According to optB88-vdW//rev-vdW-DF2, the reaction SiCl3CH3* → CH3* + SiCl3* on Si/Ti-terminated Ti5Si3(0001) (remark: not checked against measurements; the program warned about an electronic state) has a ΔE<sub>rxn</sub> (species adsorbed separately) of -2.32 eV.
At the RPBE//rev-vdW-DF2 level, the reaction CH2CCH2* → CH2CCH* + H* on Co(0001) (remark: not checked against measurements; the program warned about an electronic state) shows a ΔE<sub>rxn</sub> (species adsorbed separately) of -0.64 eV.
At the r2SCAN+rVV10//rev-vdW-DF2 level, the reaction Ni(tmeda)Cl* + AlH(CH3)2Cl* → Ni(tmeda)(CH3)Cl* + AlH(CH3)Cl* on Al-terminated Ni2Al3(10-11) (tmeda: tetramethylethylenediamine) (remark: this method puts whole depositions too far uphill; a bond is so stretched that an adsorbate may be little more than its pieces) shows a ΔE<sub>rxn</sub> (species adsorbed separately) of 0.32 eV.
According to PBE0-D3(BJ) on r2SCAN+rVV10 geometries, the reaction Hf-O + H2 → Hf-H + H-O of one molecule with one Hf-O bond in amorphous phase of Hf<sub>2</sub>Si<sub>2</sub>O<sub>5</sub>N<sub>2</sub> (site-averaged over 3 representative bonds) (remark: the same calculation in r2SCAN+rVV10 missed its lab check on reaction energies; a learned potential made the glass; the search is unsure in glasses with a metal; at some sites the attacked bond doesn't fully break; at some sites the search may have missed a lower form) has a ΔE<sub>r</sub> with respect to the isolated gas molecule and the empty glass host (exothermic if < 0) of 1.64 eV.
According to RPBE//rev-vdW-DF2, the reaction CHCHCCHO* → CHCHCCO* + H* on Rh(100) (remark: not checked against measurements) has a ΔE<sub>rxn</sub> (species adsorbed separately) of 0.00 eV.
According to RPBE//rev-vdW-DF2, the reaction CH3CH2I* → CH3CHI* + H* on Ru(0001) precovered with 11.8 F per nm² (1.02 nm² cell) (remark: not checked against measurements) has a ΔE<sub>rxn</sub> (species adsorbed separately) of 2.20 eV.
According to r2SCAN+rVV10, the etch step (*Ge)(*GeH)2GeH + H(g) → Ge-H-Ge, with the radical bridging the two atoms whose bond has parted (H• breaking the Ge-Ge chain bond) on hydrogen-terminated germanium (110) with one Ge-H bond per top-layer atom (1.36 nm² surface cell) (remark: not checked against measurements; the product isn't quite the equation's) has an energy change on forming the product from the separated reactants at the most favourable site identified of -0.64 eV.
At the RPBE//rev-vdW-DF2 level, SiH<sub>2</sub>CH<sub>3</sub>(ads) → CH<sub>3</sub>(ads) + SiH<sub>2</sub>(ads) on ZrSi<sub>2</sub>(021) (Si termination, axis order c < a < b) (remark: not checked against measurements) shows a ΔE<sub>rxn</sub> (species adsorbed separately) of -0.03 eV.
According to RPBE//r2SCAN+rVV10, the etch step XeF2(g) → 2 F (each on 1 Zr) + Xe (near the surface, with no covalent bond to it) (XeF2 breaking its Xe-F bond) on bare ZrN(100) (1.36 nm² cell) (remark: not checked against measurements; its electronic state is in doubt) has a reaction energy relative to the separated reactants of -8.09 eV.
According to r2SCAN+rVV10//rev-vdW-DF2, SiH<sub>3</sub>N(CH<sub>3</sub>)<sub>2</sub>* → SiH<sub>2</sub>N(CH<sub>3</sub>)<sub>2</sub>* + H* on Co/Si-terminated CoSi<sub>2</sub>(110) (remark: not checked against measurements; an adsorbed state has a lower form, perhaps behind a barrier) has a ΔE<sub>rxn</sub> (species adsorbed separately) of -0.95 eV.
At the optB88-vdW//rev-vdW-DF2 level, the reaction Mo(C6H6)2* → Mo(C6H6)* + C6H6* on Mo(110) precovered with 11.4 O per nm² (1.75 nm² cell) (remark: this method puts whole depositions too far uphill; includes a transfer of charge that depends on the cell, and is probably overstated; the layer rearranges into a higher form than its reference, and a lower one may exist; the layer has a lower arrangement that the search missed) shows a ΔE<sub>rxn</sub> (species adsorbed separately) of -0.79 eV.
At the HSE06-D3(BJ)//r2SCAN+rVV10 with a CCSD(T) cluster correction level, the etch step (*Si)Si(OH)3 + H2O(g) + NH3(g) → *SiH + NH3(g) + Si(OH)4(g) (H2O breaking the last Si-Si back bond, with NH3 as the proton's relay; once the site has reacted with 2 H2O) on hydrogen-terminated silicon (110) with one Si-H bond per top-layer atom (1.25 nm² surface cell) (remark: not checked against measurements; may include the relief of strain in an etched pit) shows an E<sub>rxn</sub> (non-interacting products minus non-interacting reactants) of -2.45 eV, a final-state energy relative to the separated reactants (products still adsorbed) of -3.21 eV and a product desorption energy (total for both gas molecules) of 0.76 eV.
According to RPBE//r2SCAN+rVV10, the reaction O-H* + MgCp2 → O-Mg(C5H5)* + CpH (first ligand exchange) on hydroxylated α-Al<sub>2</sub>O<sub>3</sub>(0001) surface bearing 5.1 terminal OH and 5.1 bridging OH per nm² (1.37 nm² supercell) (remark: not checked against measurements) has a ΔE<sub>rxn</sub> (separated reactants → separated products, best site found) of -1.42 eV.
According to optB88-vdW//rev-vdW-DF2, the reaction CH<sub>2</sub>OH* → CH<sub>2</sub>* + OH* on Al-terminated D0₂₃-ZrAl<sub>3</sub>(110) (remark: not checked against measurements) has a ΔE<sub>rxn</sub> (species adsorbed separately) of -1.92 eV.
According to rev-vdW-DF2, the reaction cyclo[C(CH3)(SiI)CHCHCHCH]* → cyclo[C(CH3)(Si)CHCHCHCH]* + I* on Si-terminated HfSi(210) (axes b < c < a) (remark: not checked against measurements) has a ΔE<sub>rxn</sub> (species adsorbed separately) of 0.17 eV.
According to RPBE//rev-vdW-DF2, the elementary step AlH<sub>2</sub>I* → AlH<sub>2</sub>* + I* on the Al/Cu-terminated η2-CuAl(001) surface, with cell axes ordered b < c < a (remark: this method puts whole depositions too far uphill) has a ΔE<sub>rxn</sub> (species adsorbed separately) of 0.08 eV.
At the r2SCAN+rVV10 level, the reaction O-H* + TaCl5 → O-TaCl4* + HCl (first ligand exchange) on hydroxylated monoclinic ZrO<sub>2</sub>(-111) with 4.5×10¹⁴ cm⁻² bridging OH groups (1.33 nm² surface cell) (remark: not checked against measurements) shows a reaction energy with both reactants and products at infinite separation of -2.45 eV and a reaction energy ΔE, separated reactants → separated products, at the most favorable site found of -2.63 eV.
At the optB88-vdW//rev-vdW-DF2 level, the surface reaction CCHCH<sub>2</sub>O(ads) + O(ads) → CCHCHO(ads) + OH(ads) on Pt(111) (remark: not checked against measurements) shows a ΔE<sub>rxn</sub> (species adsorbed separately) of -0.56 eV.
According to r2SCAN+rVV10, the reaction Ge-Se + HCl → Ge-Cl + H-Se of one molecule with one Ge-Se bond in amorphous phase of GeSe (search over bonds of this kind, lowest result) (remark: this method missed its lab check on reaction energies; a learned potential made the glass) has a ΔE<sub>r</sub> with respect to the isolated gas molecule and the empty glass host (exothermic if < 0) of -0.15 eV.
At the PBE0-D3(BJ) on r2SCAN+rVV10 geometries level, the reaction Si-OH + HBr → Si-Br + H2O of one molecule with one Si-OH bond in amorphous SiO2 with one OH group to six Si (modelled as Si36O75H6) (at one 1.62 Å bond picked for a low product, with the attacked Si bonded to 4 O, and the leaving O to 1 H and 1 Si at an angle of 118° to the bond) (remark: the same calculation in r2SCAN+rVV10 missed its lab check on reaction energies; the glass is a bond-switching model) shows a net reaction energy (zero at infinitely separated molecule and glass, byproduct evolved as free gas, exothermic negative) of 0.06 eV.
According to RPBE//rev-vdW-DF2, the elementary step *Al(Me-amd)(CH<sub>3</sub>) → *Al(Me-amd) + *CH<sub>3</sub> over Al/Ru-terminated RuAl(110) (Me-amd: N,N'-dimethylacetamidinate) (remark: this method puts whole depositions too far uphill) has a ΔE<sub>rxn</sub> (species adsorbed separately) of -0.34 eV.
At the rev-vdW-DF2 level, the reaction Ti(cyclo[CCHCHCHCHCH])* → Ti* + cyclo[CCHCHCHCHCH]* on Si/Ti-terminated C54-TiSi2(131) (axes a < b < c) (remark: this method puts whole depositions too far uphill) shows a ΔE<sub>rxn</sub> (species adsorbed separately) of 0.74 eV.
According to RPBE//rev-vdW-DF2, the step in which adsorbed MoCl<sub>4</sub> and adsorbed SiI<sub>3</sub> react to give adsorbed MoCl<sub>3</sub> and adsorbed SiClI<sub>3</sub> on Si-terminated Mo<sub>5</sub>Si<sub>3</sub>(110) (remark: this method puts whole depositions too far uphill; a bond is so stretched that an adsorbate may be little more than its pieces) has a ΔE<sub>rxn</sub> (species adsorbed separately) of -1.22 eV.
According to PBE0-D3(BJ) on r2SCAN+rVV10 geometries, the reaction Si-H + HCl → Si-Cl + H2 of one molecule with one Si-H bond in silicon-rich a-SiN:H ([H] = 13 at.%, cell composition Si<sub>52</sub>N<sub>56</sub>H<sub>16</sub>) (for one typical 1.49 Å Si–H bond, with the attacked Si bonded to 1 H, 1 N and 2 Si, and the leaving H to 1 Si) (remark: the same calculation in r2SCAN+rVV10 missed its lab check on reaction energies; the glass is a bond-switching model) has a net reaction energy (zero at infinitely separated molecule and glass, byproduct evolved as free gas, exothermic negative) of -0.27 eV.